First-principles data

clean Cu(111) + 6.1 I/nm², recoil ejection of I from the surface, outward normal impulse on an outermost iodine atom bound to the surface via 3 copper neighbors, 0.66 nm² simulation cell at 0 K by r²SCAN molecular dynamics (remark: not checked against measurements) → estimated asymptotic outward kinetic energy of I for an initial recoil energy of 3.271 eV 0.22 eV, estimated asymptotic outward kinetic energy of I for an initial recoil energy of 4.273 eV 1.22 eV